CuCdGe2O6 [C2/c, #15] by r²SCAN+U => μ_0M_s 0.091 T